Calculations on a neutral missing niobium atom (v_Nb) in niobium chromium silicide (Nb2Cr3Si) (P6_3/mmc) (pure-element reservoirs, 36-atom supercell) with DFT-PBEsol yield a formation energy E_f of 4.7 eV.
With DFT (LDA), we obtain for a neutral missing indium atom (v_In) (site 3 of 3) in Al4In3P6As (Cm) (pure-element reservoirs, 42-atom supercell) (remark: doubtful: it includes the strain energy of another functional's geometry) a formation energy E_f of 4.5 eV.
With r2SCAN+SOC, we obtain for a neutral missing carbon atom (v_C) (next to 6 Nb) in zirconium niobium carbide (Zr2Nb2C3) (R-3m) (pure-element reservoirs, 28-atom supercell) a formation energy E_f of 0.5 eV.
With DFT (r2SCAN), we obtain for a neutral missing ruthenium atom (v_Ru) in molybdenum ruthenium iridium oxide (MoRuIrO6) (P3m1) (pure-element reservoirs, 36-atom supercell) a formation energy E_f of 2.1 eV.
Calculations on a neutral bromine-on-mercury antisite (Br_Hg) (site 3 of 3) in Hg5O4Br2 (Ibam) (pure-element reservoirs, 44-atom supercell) with SCAN+rVV10 (remark: doubtful: it includes the strain energy of another functional's geometry) yield a formation energy E_f of 1.6 eV.
Calculations on a neutral Bi-on-Se antisite (6-fold site) in Bi2Sb2Se3Te3 (C2/m) (30-atom cell, from the pure elements) with SevenNet-l3i5 (machine-learned potential) (remark: doubtful: it includes the strain energy of another functional's geometry) yield a formation energy E_f of 1.3 eV.
Calculations on a neutral F vacancy in TlNiGaF6 (P312) (27-atom cell, from the pure elements) with DFT (r2SCAN) yield a formation energy E_f of 5.3 eV.
With r2SCAN+SOC, we obtain for a neutral missing palladium atom (v_Pd) in SrPd2ZnGa intermetallic (I-4m2) (pure-element reservoirs, 25-atom supercell) (remark: doubtful: it includes the strain energy of another functional's geometry) a formation energy E_f of 1.6 eV.
Calculations on a neutral tellurium-on-selenium antisite (Te_Se) (site 6 of 7) in MoW3Se7Te (Pm) (pure-element reservoirs, 24-atom supercell) with optB88-vdW (remark: doubtful: it includes the strain energy of another functional's geometry) yield a formation energy E_f of 1.0 eV.
With SevenNet-0 (machine-learned potential), we obtain for a neutral missing zinc atom (v_Zn) in yttrium palladium zinc germanide (YPdZnGe2) (I-4m2) (pure-element reservoirs, 25-atom supercell) a formation energy E_f of -0.1 eV.
With hybrid DFT (HSE06), we obtain for a neutral platinum-on-tellurium antisite (Pt_Te) in Pt2S2SeTe (P2/m) (pure-element reservoirs, 24-atom supercell) (remark: doubtful: it includes the strain energy of another functional's geometry) a formation energy E_f of 0.7 eV.
Calculations on the neutral sulfur self-interstitial (S_i) in CuPS (Pnma) (pure-element reservoirs, 24-atom supercell) with DFT (LDA) (remark: doubtful: it includes the strain energy of another functional's geometry) yield a formation energy E_f of 1.0 eV.
With DFT-PBEsol, we obtain for a neutral Co interstitial in Y2Co2Ga (P4/mbm) (30-atom cell, from the pure elements) (remark: doubtful: it relaxed to a cell whose proportions differ from the given one's by over 8%) a formation energy E_f of 1.0 eV.
With DFT (r2SCAN), we obtain for a neutral missing rhodium atom (v_Rh) (next to 1 Al and 11 Rh) in Rh8Al intermetallic (I4/mmm) (rhodium-rich, 27 atoms/cell) a formation energy E_f of 1.9 eV.
Calculations on a neutral missing manganese atom (v_Mn) in titanium manganese silicide (Ti2Mn3Si) (P6_3/mmc) (pure-element reservoirs, 36-atom supercell) with PET-OMat-S (machine-learned potential) yield a formation energy E_f of 2.4 eV.
Calculations on a neutral scandium-on-indium antisite (Sc_In) (site 3 of 3) in scandium indium gallium nitride (Sc2In3Ga3N8) (P3m1) (pure-element reservoirs, 48-atom supercell) with hybrid DFT (HSE06) yield a formation energy E_f of -3.8 eV.
With DFT (r2SCAN), we obtain for a neutral missing palladium atom (v_Pd) in MgPd2Zn intermetallic (I4/mmm) (pure-element reservoirs, 32-atom supercell) a formation energy E_f of 1.7 eV.
With DFT (LDA), we obtain for a neutral missing tellurium atom (v_Te) (site 7 of 7) in lead cadmium tin telluride (Pb4Cd2SnTe7) (Cm) (pure-element reservoirs, 42-atom supercell) (remark: doubtful: it includes the strain energy of another functional's geometry) a formation energy E_f of 2.3 eV.
Calculations on a neutral missing rhodium atom (v_Rh) (8-fold site) in Ru2Rh3CoAl6 intermetallic (I4/mmm) (pure-element reservoirs, 24-atom supercell) with rev-vdW-DF2 (remark: doubtful: it includes the strain energy of another functional's geometry) yield a formation energy E_f of 2.5 eV.
Calculations on a neutral missing indium atom (v_In) (site 2 of 2) in cesium rubidium indium oxide (CsRbIn2O2) (Cm) (pure-element reservoirs, 36-atom supercell) with PBEsol+D3 (remark: doubtful: it includes the strain energy of another functional's geometry) yield a formation energy E_f of 1.6 eV.
Calculations on a neutral P vacancy (site 2 of 6) in In6AlP6As (R3m) (42-atom cell, from the pure elements) with SevenNet-l3i5 (machine-learned potential) yield a formation energy E_f of 1.9 eV.
With HSE06+D3(BJ), we obtain for a neutral tellurium-on-titanium antisite (Te_Ti) in TiZrSe3Te (P3m1) (pure-element reservoirs, 54-atom supercell) (remark: doubtful: it includes the strain energy of another functional's geometry) a formation energy E_f of 3.4 eV.
With hybrid DFT (HSE06), we obtain for the neutral palladium self-interstitial (Pd_i) in hafnium palladium silicide (HfPdSi) (Pnma) (pure-element reservoirs, 24-atom supercell) (remark: doubtful: it includes the strain energy of another functional's geometry) a formation energy E_f of 4.3 eV.
Calculations on a neutral magnesium-on-silicon antisite (Mg_Si) (3-fold site) in magnesium lanthanum silicide (MgLaSi2) (I4_1/amd) (pure-element reservoirs, 32-atom supercell) with PET-MAD-S 1.6 (machine-learned potential) yield a formation energy E_f of 0.6 eV.